First-principles data

LAK on r2SCAN geometries gives a Ga atom (bonded to 4 O; 2.75 Å from the defect) at an O vacancy (charge +2; the missing O was bonded to 3 Ga; nearest metals Ga at 1.9 Å, Ga at 2.4 Å, Ga at 2.7 Å, Ga at 3.0 Å and Ga at 3.2 Å) in Ga2O3 in the amorphous phase (remark: such values missed their lab check; a learned potential made the glass) a ⁷¹Ga quadrupole coupling constant (C_Q) of -9.4 MHz. HSE06 on r2SCAN geometries predicts that a Ga atom (bonded to 4 O; 3.96 Å from the defect) at an O vacancy (charge 0; the missing O was bonded to 3 Ga; nearest metals Ga at 1.9 Å, Ga at 2.2 Å, Ga at 2.4 Å, Ga at 2.6 Å and Ga at 3.9 Å) in amorphous InGaO_x (In/Ga = 1/5) (remark: such values missed their lab check; a learned potential made the glass) has a ⁷¹Ga quadrupole coupling constant (C_Q) of 33.4 MHz. DFT (r2SCAN) predicts that a Ga atom (bonded to 4 O at 1.84 to 1.90 Å) (the higher in coupling of 2 such) in amorphous GaZnO_x (Ga/Zn = 5/1) (pristine, quenched model 7) (remark: such values missed their lab check; a learned potential made the glass; the sign means little, as η is near 1) has a ⁷¹Ga quadrupole coupling constant (C_Q) of 17.5 MHz and a ηQ of 0.94. HSE06 on r2SCAN geometries gives a Ga atom (bonded to 4 O; to 5 O without the defect; 2.86 Å from the defect) at an O vacancy holding two H (charge +2; as one H on metal and a hydroxyl; the missing O was bonded to 3 Ga; nearest metals Ga at 1.9 Å, Ga at 2.0 Å, Ga at 2.4 Å, In at 3.3 Å and Ga at 3.3 Å) in amorphous InGaO_x (In/Ga = 1/1) (remark: such values missed their lab check; a learned potential made the glass) a ⁷¹Ga quadrupole coupling constant (C_Q) of -24.7 MHz. LAK on r2SCAN geometries gives a Ga atom (bonded to 4 O; 2.67 Å from the defect) at an O vacancy (charge +2; the missing O was bonded to 3 Ga; nearest metals Ga at 2.3 Å, Ga at 2.4 Å, Ga at 2.7 Å, Zn at 2.9 Å and Ga at 3.1 Å) in amorphous Ga-Zn oxide (Ga:Zn = 2:1) (remark: such values missed their lab check; a learned potential made the glass; includes a lasting rearrangement of the glass) a ⁷¹Ga quadrupole coupling constant (C_Q) of -20.5 MHz. LAK on r2SCAN geometries predicts that a Ga atom (bonded to 4 O and 1 H; to 4 O without the defect; 1.75 Å from the defect) at interstitial H (charge -1; as H on metal; nearest metals Ga at 1.7 Å, Ga at 1.8 Å, Ga at 2.7 Å, Ga at 2.9 Å and Zn at 3.2 Å) in amorphous In-Ga-Zn oxide (In:Ga:Zn = 1:4:1) (remark: such values missed their lab check; a learned potential made the glass; usually not the lowest form at this charge) has a ⁷¹Ga quadrupole coupling constant (C_Q) of 9.6 MHz. HSE06 on r2SCAN geometries predicts that a Ga atom (bonded to 4 O at 1.81 to 1.87 Å) (the higher in coupling of 2 such) in amorphous In-Ga-Zn oxide (In:Ga:Zn = 2:3:1) (defect-free, quenched sample 4) (remark: such values missed their lab check; a learned potential made the glass) has a ⁷¹Ga quadrupole coupling constant (C_Q) of 20.3 MHz. HSE06 on r2SCAN geometries predicts that a Ga atom (bonded to 5 O at 1.81 to 2.03 Å) in amorphous InGaO_x (In/Ga = 1/2) (pristine, quenched model 8) (remark: such values missed their lab check; a learned potential made the glass) has a ⁷¹Ga quadrupole coupling constant (C_Q) of -24.9 MHz. DFT (r2SCAN) predicts that a Ga atom (bonded to 5 O; 3.65 Å from the defect) at interstitial H (charge +1; as a hydroxyl; nearest metals In at 2.6 Å, In at 2.8 Å, In at 2.8 Å, Ga at 3.3 Å and In at 3.6 Å) in amorphous InGaO_x (In/Ga = 2/1) (remark: such values missed their lab check; a learned potential made the glass) has a ⁷¹Ga quadrupole coupling constant (C_Q) of -16.8 MHz and a ηQ of 0.79. DFT (r2SCAN) gives a Ga atom (bonded to 5 O; 3.89 Å from the defect) at an O vacancy (charge 0; the missing O was bonded to 1 Ga and 2 Zn; nearest metals Ga at 1.4 Å, Zn at 1.5 Å, Zn at 1.8 Å, Ga at 3.3 Å and Ga at 3.4 Å) in amorphous Ga-Zn oxide (Ga:Zn = 1:1) (remark: such values missed their lab check; a learned potential made the glass) a ⁷¹Ga quadrupole coupling constant (C_Q) of 17.6 MHz and a ηQ of 0.51. LAK on r2SCAN geometries predicts that a Ga atom (neighbours O at 1.97, 1.99, 2.00 and 2.00 Å; H at 1.57 Å; nearest metal Ga at 2.99 Å; 1.57 Å from the defect) at interstitial H (charge -1; as H on metal; nearest metals Ga at 1.6 Å, Ga at 2.7 Å, Ga at 2.9 Å, Zn at 3.2 Å and Zn at 3.4 Å) in amorphous InGaZnO_x (In/Ga/Zn molar ratio 1/2/1) (remark: such values missed their lab check; a learned potential made the glass; usually not the lowest form at this charge) has a ⁷¹Ga quadrupole coupling constant (C_Q) of -34.1 MHz and a ηQ of 0.62. HSE06 on r2SCAN geometries predicts that a Ga atom (bonded to 4 O at 1.80 to 1.85 Å) in amorphous InGaZnO_x (In/Ga/Zn molar ratio 3/1/1) (pristine, quenched model 5) (remark: such values missed their lab check; a learned potential made the glass) has a ⁷¹Ga quadrupole coupling constant (C_Q) of -17.3 MHz.